CsCuTe (space group P213, No. 198) was studied in r2SCAN+rVV10, where its total magnetic moment per atom equals 0.00 μB per atom. Within r2SCAN+rVV10, Sr5LaSn4O14 (space group Cm) is found to have a total magnetic moment per atom of 0.00 μB per atom. Within r²SCAN, BiTcO5 (space group P-1, No. 2) is found to have a total magnetic moment per atom of 0.00 μB per atom. Within r2SCAN+rVV10, Sr5Ti4NbN10 (space group P4/n, No. 85) is found to have a total magnetic moment per atom of 0.00 μB per atom. Ti2Al2N (space group P-3m1, No. 164) was studied in r²SCAN, where its total magnetic moment per atom equals 0.00 μB per atom. Within HSEsol, Sr5O2(AsO3)(AsO4) (space group P1, No. 1) is found to have a total magnetic moment per atom of 0.00 μB per atom. Bi3Mn2SbS8 (space group Cm, No. 8) was studied in r2SCAN+rVV10, where its total magnetic moment per atom equals 0.00 μB per atom. Ce6PtZrO15 (space group Fmmm, No. 69) was studied in r²SCAN, where its total magnetic moment per atom equals 0.00 μB per atom. Within r2SCAN+rVV10, Ga3MoTe5 (space group P312, No. 149) is found to have a total magnetic moment per atom of 0.00 μB per atom. ordered Sr2.5Ca0.5SiO5 (space group P21, No. 4) was studied in HSE, where its total magnetic moment per atom equals 0.00 μB per atom. ThZrMn18Co20 (space group I4/m, No. 87) was studied in r²SCAN, where its total magnetic moment per atom equals 2.00 μB per atom. Within r2SCAN+rVV10, Ba24Th7PaSbS55 (space group Cm, No. 8) is found to have a total magnetic moment per atom of 0.00 μB per atom. Zn2Ti3Ta2O13 (space group P-1) was studied in r²SCAN, where its total magnetic moment per atom equals 0.00 μB per atom. SrCu2ThS4 (space group P2/m, No. 10) was studied in r²SCAN, where its total magnetic moment per atom equals 0.00 μB per atom. Within r²SCAN, Ti8IrPt7Ge8 (space group F-43m) is found to have a total magnetic moment per atom of 0.00 μB per atom. K5Na24 (space group Cmmm) was studied in r²SCAN, where its total magnetic moment per atom equals 0.00 μB per atom. CsPrPdO3 (space group C2/m, No. 12) was studied in HSE (remark: 4f moments left out), where its total magnetic moment per atom equals 0.00 μB per atom. Ca2Ru2O7 (space group Fd-3m, No. 227) was studied in r2SCAN+U, where its total magnetic moment per atom equals 0.00 μB per atom. La2Pt2In (space group P4/mbm) was studied in r2SCAN+rVV10, where its total magnetic moment per atom equals 0.00 μB per atom. RhPt3Sb4 (space group P2/m, No. 10) was studied in r²SCAN, where its total magnetic moment per atom equals 0.00 μB per atom. Within r²SCAN, Mn8Pt7Si (space group I4/mmm) is found to have a total magnetic moment per atom of 0.00 μB per atom. AgBe2AlO4 (space group P-3m1) was studied in HSE, where its total magnetic moment per atom equals 0.00 μB per atom. Hf3ReOsHg2 (space group Cmcm) was studied in r²SCAN, where its total magnetic moment per atom equals 0.00 μB per atom. Mg4Zn2As3N9 (space group Cmc21, No. 36) was studied in HSEsol, where its total magnetic moment per atom equals 0.00 μB per atom.